Calculations on Na on the Sm site (NaSm) in SmNaSe2 in R-3m (in the growth that favours it most) with r2SCAN+rVV10 with HSE06 band edges (remark: further charges may be stable) yield a formation energy (E_F = E_g/2) of 0.02 eV.
With r2SCAN with HSE06 band edges, we obtain for a N self-interstitial (N_{i}) in MgSnN2 (magnesium tin nitride) in I-42d (in equilibrium with the phases into which the crystal would decompose) a formation energy (E_F = E_g/2) of 3.08 eV.